Calculated properties

Compound; Symmetry; Case; Theory; Remark; Result; experiment
monoclinic RbK₃Zn₂As₂H₂; Pm; -; EV93; -; "average ε_∞ 5.123; zero-frequency electronic refractive index (directional average) 2.264"; -
monoclinic MgPbCdSnTe₄; P2/m; -; PBEsol; -; formation enthalpy -0.42 eV atom⁻¹; -
orthorhombic PbO₂ (lead oxide); Pnnm; -; HSE06; -; computed direct gap E_g,dir 0.495 eV; -
trigonal Hf₂PtSe₆ (hafnium platinum selenide); P3̄m1; cell parameters taken from Hf₂PtS₆; optB88-vdW; without LO-TO splitting; ω_max(Γ) 255 cm-1; -
Ga3AlN3P; R3m; -; PBEsol; -; "elastic stiffness constant C33 292.6 GPa; elastic stiffness constant C44 70.14 GPa; ν_H 0.268; Vickers hardness predicted by an empirical model 12.34 GPa; polycrystalline longitudinal sound velocity 7.266 km s⁻¹; polycrystalline shear wave velocity 4.092 km s⁻¹"; -
rhombohedral WB₂ (tungsten boride); R3̄m; -; HSE06; -; near-Fermi-level density of states (DOS, window half-width ≈ 0.2 eV) 0.256 states/eV per atom; -
trigonal Pt-Al-Ga compound Pt₉Al₂Ga; P3̄m1; -; r²SCAN+rVV10; doubtful: it includes the strain energy of another functional's geometry; formation energy referenced to the Pm3̄m phases of Pt₃Al and Pt₃Ga 0.520 meV atom⁻¹; -
rhombohedral ZnRhF₆ (zinc rhodium fluoride); R3̄; -; r²SCAN; -; volume per atom 12.2 Å^3/atom; -
Ba4InGa5Si2; Imm2; -; HSE06; doubtful: the cell and its end members may not have kept one structure; formation energy referenced to the P6̄m2 phases of Ba₂Ga₃Si and Ba₂In₃Si 6.084 meV atom⁻¹; -
antiperovskite La₃InO; -; under uniaxial strain of +2.25% in the [110] direction; r²SCAN+D4; -; computed energy gap 0.00 eV; unstrained La3InO (perovskite, Pm-3m): band gap = 0 eV (a metal, no gap)
trigonal Pb₅HgS₆ (lead mercury sulfide); P3̄m1; -; GLLB-SC; -; computed energy gap 1.23 eV; -
tetragonal Ti-Rh-Pt compound Ti₂RhPt; P4/mmm; -; PBEsol; -; volume per atom 14.7 Å^3/atom; -
rhombohedral InGa₃P₃As; R3m; ε_biax = -1.5% in the (0001) plane, all other strains zero; MS0; -; average of the two in-plane principal stresses (tension taken as positive) -2.919 GPa; -
trigonal Mg₃Cd₂ZnS₆ (magnesium cadmium zinc sulfide); P3m1; -; HISS; -; computed energy gap 3.29 eV; -
orthorhombic BaSr₂O₃ (barium strontium oxide); Cmcm; -; rigid-ion Morse (force field); -; bulk modulus 65 GPa; -
BaRh2Sn; R-3m; -; PBEsol; -; "lowest q = 0 optical phonon frequency ν_opt (minus sign if imaginary) 56.46 cm-1; phonon-limited in-plane resistivity ρ_ab at room temperature 23.07 micro-ohm cm; phonon-limited electrical resistivity ρ_c at room temperature 304.3 micro-ohm cm; electron-phonon coupling strength λ 0.550; electronic mean free path at room temperature 4.655 nm"; -
GaAlP2; P3m1; +1% uniaxial strain along [11-20]; PBEsol; -; volume per atom 20.4 Å^3/atom; -
tetragonal GaNbO₄ (gallium niobium oxide); I4̄; -; r²SCAN; -; formation enthalpy -2.44 eV atom⁻¹; -
Cd5STe3Se; P1; -; WC; doubtful: it includes the strain energy of another functional's geometry; formation enthalpy -0.45 eV atom⁻¹; -
V4Ni; C2/m; -; r²SCAN+rVV10; -; volume per atom 12.5 Å^3/atom; -
hexagonal NbPdGe (niobium palladium germanide); P6̄2m; -; LDA (VWN); -; near-Fermi-level density of states (DOS, window half-width ≈ 0.2 eV) 0.840 states/eV per atom; -
monoclinic ZnPt₂Si₂ (zinc platinum silicide); C2/m; -; WC; -; volume per atom 16.1 Å^3/atom; -
tetragonal NaLaVO₄ (sodium lanthanum vanadium oxide); P4/nmm; under uniaxial strain of -1.5% in the [001] direction; r²SCAN; not the ground state; "unit-cell parameter a 3.787 Å; lattice constant c 12.46 Å; mass density 5.147 g cm⁻³; mean NN distance 2.036 Å; shortest bond length from O to its first coordination sphere 1.666 Å; longest O bond length in the first coordination shell 2.849 Å"; -
tetragonal LaAgSi (lanthanum silver silicide); I4₁md; -; r²SCAN+SOC; -; formation enthalpy -0.58 eV atom⁻¹; -
cubic PtAlSi (platinum aluminum silicide); F4̄3m; -; PET-MAD-S 1.6 (machine-learned potential); without LO-TO splitting; ω_max(Γ) 288 cm-1; -
rhombohedral Ag-Cu compound AgCu₅; R32; -; TM; doubtful: it includes the strain energy of another functional's geometry; formation enthalpy 0.08 eV atom⁻¹; -
tetragonal Pd-In compound Pd₇In; I4/mmm; [100] axis strained by +3%, remaining dimensions unchanged; PBEsol; -; lowest q = 0 optical phonon frequency ν_opt (minus sign if imaginary) 90.18 cm-1; -
tetragonal Zn₂InPN₄; I4̄; -; HSE06; -; conduction-band effective mass 0.28 m_e; -
orthorhombic CaMgSeS; Amm2; under uniaxial strain of -1.2% in the [010] direction; rSCAN; -; "strain energy 0.774 meV atom⁻¹; uniaxial tensile stress (negative in compression) -0.819 GPa"; -
rhombohedral V₂MoN₃ (vanadium molybdenum nitride); R32; cell parameters taken from Ta₂MoN₃; PBEsol; without LO-TO splitting; ω_max(Γ) 487 cm-1; -
HfIn2Pt2; C2/m; -; r²SCAN; -; volume per atom 20.1 Å^3/atom; -
monoclinic Sn₂Si₃C₃; Pm; +1% isotropic strain within the (100) plane; PBEsol; -; lowest q = 0 optical phonon frequency ν_opt (minus sign if imaginary) 72.75 cm-1; -